Calculations on HfCl4 adsorbed on a full inhibitor layer of ethanol (bound by EtOH + OH* → C2H5O* + H2O; 3.4 per nm²), less one molecule per cell, on amorphous MoO3 with an OH density of 4.1 nm⁻², as a model of native Mo oxide (1.46 nm² cell) with rev-vdW-DF2//r2SCAN+rVV10 (remark: not checked against measurements; one patch of a glass that a learned potential made) yield a molecular adsorption energy (negative if bound) of -1.35 eV.